crystal & space group & system & method & remark & result \\
\hline
NbRh & P4/mmm & W substituting for Nb, 6.25% W & HSE06 hybrid DFT & - & DOS within ~0.4 eV of E$_{F}$ 0.623 states/eV per atom \\
Sc$_{3}$Al$_{2}$As$_{3}$Se$_{3}$ & Pmm2 & - & LAK & - & average volume per atom 29 Å³ per atom \\
clinopyroxene NaFeGe$_{2}$O$_{6}$ & - & - & DFT (PBEsol) & not the ground state & formation energy per atom -1.6 eV/atom \\
scandium nickel arsenide (Sc$_{2}$NiAs) & - & (010) slab, slab thickness of about 9 Å, surface indexed in the ordered cell & PBEsol+DMFT & - & maximum dynamically screened moment of a d shell in the paramagnetic state 0.090 Bohr magnetons; largest unscreened (instantaneous) d-shell local moment 1.020 Bohr magnetons; quasiparticle mass enhancement 1/Z 1.068 \\
Ba-Pd-Ga compound BaPd$_{3}$Ga$_{4}$ & P4/mmm & neutral missing Ba atom (v$_{Ba}$), calculated in a cell of 32 atoms & r2SCAN meta-GGA & - & DOS within ~0.4 eV of E$_{F}$ 0.442 states/eV per atom \\
PbTiO$_{3}$ (PTO) & C2/m & (010) slab, film 7.6 angstroms in thickness & HSE06 hybrid DFT & - & conduction band minimum below the vacuum level 2.1 eV \\
ScSbSe$_{3}$ & P2$_{1}$/m & - & r²SCAN+D3(BJ) & - & average volume per atom 26 Å³ per atom \\
Ca2PdNi3As4 & P-4m2 & neutral Ni vacancy (4-fold site), 30-atom cell & r2SCAN meta-GGA & - & mean outward relaxation of the nearest neighbours around the defect 0.134 angstrom; maximum host-atom displacement Δr$_{max}$ 0.153 angstrom \\